Within scalar-relativistic MP2, an isolated pair of neutral F and Mn atoms (lowest electronic state found, head-on collision, by centre-of-mass energy) (remark: not checked against measurements) is found to have an internuclear separation at closest approach for E = 1000 eV of 0.3898 angstrom and an internuclear separation at closest approach for E = 3000 eV of 0.2424 angstrom. Within scalar-relativistic Hartree-Fock, an isolated Ag⁰–Sn⁰ atom pair (lowest electronic state found, head-on collision, by centre-of-mass energy) (remark: not checked against measurements) is found to have an internuclear separation at closest approach for E = 1000 eV of 0.718 angstrom and an internuclear separation at closest approach for E = 3000 eV of 0.519 angstrom. Within scalar-relativistic MP2, an isolated V⁰–Ba⁰ atom pair (lowest electronic state found, head-on collision, by centre-of-mass energy) (remark: not checked against measurements) is found to have an internuclear separation at closest approach for E = 100 eV of 1.120 angstrom, an internuclear separation at closest approach for E = 1000 eV of 0.616 angstrom and an internuclear separation at closest approach for E = 3000 eV of 0.4384 angstrom. an isolated pair of neutral Sb and Hf atoms (lowest electronic state found, head-on collision, by centre-of-mass energy) was studied in scalar-relativistic PBE0 (remark: not checked against measurements; lacks spin-orbit coupling, which matters here), where its internuclear separation at closest approach for E = 1 eV equals 2.034 angstrom, its internuclear separation at closest approach for E = 3 eV equals 1.952 angstrom, its internuclear separation at closest approach for E = 10 eV equals 1.780 angstrom, its internuclear separation at closest approach for E = 30 eV equals 1.542 angstrom and its internuclear separation at closest approach for E = 100 eV equals 1.246 angstrom. an isolated Cr⁰–Os⁰ atom pair (lowest electronic state found, head-on collision, by centre-of-mass energy) was studied in scalar-relativistic MP2 (remark: not checked against measurements; lacks spin-orbit coupling, which matters here), where its internuclear separation at closest approach for E = 100 eV equals 1.039 angstrom. Within scalar-relativistic Hartree-Fock, an isolated Sc⁰–Cr⁰ atom pair (lowest electronic state found, head-on collision, by centre-of-mass energy) (remark: not checked against measurements) is found to have an internuclear separation at closest approach for E = 10 eV of 1.529 angstrom, an internuclear separation at closest approach for E = 30 eV of 1.209 angstrom, an internuclear separation at closest approach for E = 100 eV of 0.919 angstrom, an internuclear separation at closest approach for E = 300 eV of 0.697 angstrom, an internuclear separation at closest approach for E = 1000 eV of 0.4953 angstrom and an internuclear separation at closest approach for E = 3000 eV of 0.3312 angstrom. an isolated He⁰–W⁰ atom pair (lowest electronic state found, head-on collision, by centre-of-mass energy) was studied in scalar-relativistic LDA (remark: not checked against measurements), where its internuclear separation at closest approach for E = 300 eV equals 0.471 angstrom, its internuclear separation at closest approach for E = 1000 eV equals 0.2975 angstrom and its internuclear separation at closest approach for E = 3000 eV equals 0.1829 angstrom. an isolated K⁰–Hf⁰ atom pair (lowest electronic state found, head-on collision, by centre-of-mass energy) was studied in scalar-relativistic CCSD(T) (remark: not checked against measurements; lacks spin-orbit coupling, which matters here), where its internuclear separation at closest approach for E = 1 eV equals 2.472 angstrom, its internuclear separation at closest approach for E = 3 eV equals 2.095 angstrom, its internuclear separation at closest approach for E = 10 eV equals 1.724 angstrom, its internuclear separation at closest approach for E = 30 eV equals 1.412 angstrom and its internuclear separation at closest approach for E = 100 eV equals 1.089 angstrom. Within scalar-relativistic r2SCAN, an isolated Ga⁰–Nb⁰ atom pair (lowest electronic state found, head-on collision, by centre-of-mass energy) (remark: not checked against measurements) is found to have an internuclear separation at closest approach for E = 1000 eV of 0.612 angstrom and an internuclear separation at closest approach for E = 3000 eV of 0.4341 angstrom. an isolated Mg⁰–Sc⁰ atom pair (lowest electronic state found, head-on collision, by centre-of-mass energy) was studied in scalar-relativistic MP2 (remark: not checked against measurements; less sure, as one determinant describes the pair poorly), where its internuclear separation at closest approach for E = 1 eV equals 2.706 angstrom and its internuclear separation at closest approach for E = 100 eV equals 0.910 angstrom. an isolated Tc⁰–Pt⁰ atom pair (lowest electronic state found, head-on collision, by centre-of-mass energy) was studied in scalar-relativistic CCSD(T) (remark: not checked against measurements; lacks spin-orbit coupling, which matters here; less sure, as one determinant describes the pair poorly), where its internuclear separation at closest approach for E = 1 eV equals 1.836 angstrom and its internuclear separation at closest approach for E = 100 eV equals 1.185 angstrom. Within scalar-relativistic ωB97M-V, an isolated As⁰–Tl⁰ atom pair (lowest electronic state found, head-on collision, by centre-of-mass energy) (remark: not checked against measurements; lacks spin-orbit coupling, which matters here) is found to have an internuclear separation at closest approach for E = 1 eV of 2.033 angstrom, an internuclear separation at closest approach for E = 3 eV of 1.897 angstrom, an internuclear separation at closest approach for E = 10 eV of 1.675 angstrom, an internuclear separation at closest approach for E = 30 eV of 1.441 angstrom and an internuclear separation at closest approach for E = 100 eV of 1.172 angstrom. an isolated pair of neutral P and Sr atoms (lowest electronic state found, head-on collision, by centre-of-mass energy) was studied in scalar-relativistic CCSD(T) (remark: not checked against measurements), where its internuclear separation at closest approach for E = 1 eV equals 2.103 angstrom, its internuclear separation at closest approach for E = 3 eV equals 1.918 angstrom, its internuclear separation at closest approach for E = 10 eV equals 1.633 angstrom, its internuclear separation at closest approach for E = 30 eV equals 1.344 angstrom, its internuclear separation at closest approach for E = 100 eV equals 1.049 angstrom and its internuclear separation at closest approach for E = 300 eV equals 0.769 angstrom. an isolated pair of neutral Ar and Zn atoms (lowest electronic state found, head-on collision, by centre-of-mass energy) was studied in scalar-relativistic LDA (remark: not checked against measurements), where its internuclear separation at closest approach for E = 1 eV equals 2.181 angstrom, its internuclear separation at closest approach for E = 3 eV equals 1.849 angstrom, its internuclear separation at closest approach for E = 10 eV equals 1.513 angstrom, its internuclear separation at closest approach for E = 30 eV equals 1.237 angstrom, its internuclear separation at closest approach for E = 100 eV equals 0.943 angstrom and its internuclear separation at closest approach for E = 300 eV equals 0.709 angstrom. an isolated H⁰–Sb⁰ atom pair (lowest electronic state found, head-on collision, by centre-of-mass energy) was studied in scalar-relativistic ωB97M-V (remark: not checked against measurements), where its internuclear separation at closest approach for E = 1 eV equals 1.220 angstrom, its internuclear separation at closest approach for E = 3 eV equals 1.143 angstrom, its internuclear separation at closest approach for E = 10 eV equals 0.984 angstrom, its internuclear separation at closest approach for E = 30 eV equals 0.777 angstrom, its internuclear separation at closest approach for E = 100 eV equals 0.534 angstrom and its internuclear separation at closest approach for E = 300 eV equals 0.3573 angstrom. an isolated Ar⁰–Hg⁰ atom pair (lowest electronic state found, head-on collision, by centre-of-mass energy) was studied in scalar-relativistic MP2 (remark: not checked against measurements), where its internuclear separation at closest approach for E = 1000 eV equals 0.625 angstrom. Within scalar-relativistic ωB97M-V, a free pair of neutral oxygen atoms (lowest electronic state found, head-on collision, by centre-of-mass energy) (remark: not checked against measurements) is found to have an internuclear separation at closest approach for E = 1 eV of 0.924 angstrom, an internuclear separation at closest approach for E = 3 eV of 0.896 angstrom, an internuclear separation at closest approach for E = 10 eV of 0.828 angstrom, an internuclear separation at closest approach for E = 100 eV of 0.568 angstrom, an internuclear separation at closest approach for E = 300 eV of 0.4154 angstrom and an internuclear separation at closest approach for E = 1000 eV of 0.2494 angstrom. Within scalar-relativistic MP2, an isolated Si⁰–I⁰ atom pair (lowest electronic state found, head-on collision, by centre-of-mass energy) (remark: not checked against measurements) is found to have an internuclear separation at closest approach for E = 1000 eV of 0.563 angstrom. an isolated pair of neutral Mg and Ar atoms (lowest electronic state found, head-on collision, by centre-of-mass energy) was studied in scalar-relativistic PBE0 (remark: not checked against measurements), where its internuclear separation at closest approach for E = 1000 eV equals 0.4091 angstrom and its internuclear separation at closest approach for E = 3000 eV equals 0.2467 angstrom. Within scalar-relativistic CCSD(T), an isolated F⁰–Sb⁰ atom pair (lowest electronic state found, head-on collision, by centre-of-mass energy) (remark: not checked against measurements) is found to have an internuclear separation at closest approach for E = 1000 eV of 0.4859 angstrom and an internuclear separation at closest approach for E = 3000 eV of 0.3173 angstrom. an isolated Cl⁰–K⁰ atom pair (lowest electronic state found, head-on collision, by centre-of-mass energy) was studied in scalar-relativistic CCSD(T) (remark: not checked against measurements), where its internuclear separation at closest approach for E = 1000 eV equals 0.4534 angstrom and its internuclear separation at closest approach for E = 3000 eV equals 0.2928 angstrom. Within scalar-relativistic ωB97M-V, an isolated Te⁰–Ir⁰ atom pair (lowest electronic state found, head-on collision, by centre-of-mass energy) (remark: not checked against measurements; lacks spin-orbit coupling, which matters here) is found to have an internuclear separation at closest approach for E = 1 eV of 1.921 angstrom, an internuclear separation at closest approach for E = 3 eV of 1.855 angstrom, an internuclear separation at closest approach for E = 10 eV of 1.711 angstrom, an internuclear separation at closest approach for E = 30 eV of 1.519 angstrom and an internuclear separation at closest approach for E = 100 eV of 1.264 angstrom. an isolated Fe⁰–Cd⁰ atom pair (lowest electronic state found, head-on collision, by centre-of-mass energy) was studied in scalar-relativistic MP2 (remark: not checked against measurements; less sure, as one determinant describes the pair poorly), where its internuclear separation at closest approach for E = 30 eV equals 1.368 angstrom. an isolated pair of neutral Ne and Xe atoms (lowest electronic state found, head-on collision, by centre-of-mass energy) was studied in scalar-relativistic r2SCAN (remark: this method missed its lab check on noble gases' repulsion below 80 eV), where its internuclear separation at closest approach for E = 1 eV equals 2.353 angstrom, its internuclear separation at closest approach for E = 3 eV equals 2.034 angstrom, its internuclear separation at closest approach for E = 10 eV equals 1.652 angstrom, its internuclear separation at closest approach for E = 30 eV equals 1.296 angstrom, its internuclear separation at closest approach for E = 100 eV equals 0.990 angstrom and its internuclear separation at closest approach for E = 300 eV equals 0.753 angstrom.